Simulation summary

1. gaseous FeI2(CO)2, name: dicarbonyldiiodoiron: CCSD(T)//ωB97X-D3(BJ) (remark: not checked against measurements; a ground state's spin is unsure; probably a little low, as the bonds to iodine come out too short) vertical electron affinity 2.22 eV
2. gaseous Nb(OEt)2, name: diethoxoniobium: CCSD(T)//ωB97X-D3(BJ) (remark: not checked against measurements; spin-contaminated) vertical electron affinity 0.51 eV